According to r2SCAN+rVV10 shifted to the HSE06 gap, C12H20O5 (C2, monoclinic) has a refractive index at long wavelengths of 1.61, an electronic permittivity of 2.60, a refractive index at 589 nm of 1.63, a birefringence at long wavelengths of 0.101, a birefringence at 589 nm of 0.111 and a Abbe number of 54. At the r2SCAN+U shifted to the HSE06 gap level, Co3Nb(PO4)4 (Pm, monoclinic) shows a refractive index at long wavelengths of 1.91, an electronic permittivity of 3.64, a refractive index at 589 nm of 1.98, a birefringence at long wavelengths of 0.130, a birefringence at 589 nm of 0.231 and an onset of direct absorption at 1 per μm of 1.82 eV.